Calculated properties

Crystal	System	Functional	Remark	Result
rock-salt MgO	interstitial Pd diffusion, path: the lowest for long-range travel, charge 0	PBEsol	not checked against measurements	lowest principal value of the elastic dipole difference, saddle point minus orientation-averaged ground state (positive = expansive) -3.4 eV; middle principal value of the elastic dipole difference between the transition state and the orientational average of the ground state, positive for expansion -0.2 eV; max. principal value of the migration dipole tensor, transition state minus orientational average of the ground state (> 0 for expansion) 4.8 eV
surface reaction H2O* → OH* + H* on the (111) face of rhodium at an initial methylcyclopentadienyl (MeCp) coverage of 1.9 nm⁻²	1.57 nm² cell	rev-vdW-DF2	this method missed its lab check on clean surfaces' barriers	energy barrier for the surface reaction from the adsorbed initial state 0.75 eV; transition-state energy relative to the separately adsorbed products 0.84 eV; transition-state energy referenced to the vapor-phase reactant 0.33 eV
bare (111) surface of cubic bixbyite In2O3	etch step CCl4(g) → CCl3 (near the surface, with no covalent bond to it) + Cl (on 2 In), where the CCl3 is held as a cation (CCl4 breaking its C-Cl bond), 1.78 nm² cell	HSE06-D3(BJ)//r²SCAN+rVV10	-	theoretical Eg of the thin slab before reaction, surface states included 2.35 eV; energy of the highest occupied state of the initial slab, referenced to vacuum -7.22 eV; pre-reaction lowest unoccupied energy level of the slab with respect to vacuum -4.87 eV; theoretical thin-slab band gap including surface states at the transition state 1.61 eV; theoretical thin-slab band gap including surface states with the products adsorbed 1.88 eV
CoF2(110)	reaction Co* + 2 F* + 2 Sn(acac)2(g) → Co vacancy + Co(acac)2(g) + 2 SnF(acac)(g) at a top Co atom (originally bonded to 5 F), 1.25 nm² cell	RPBE//r²SCAN+rVV10	r2SCAN+rVV10 missed its lab check on which materials etch; another spin state is close in energy; its electronic state is in doubt	overall ΔE per removed atom -0.23 eV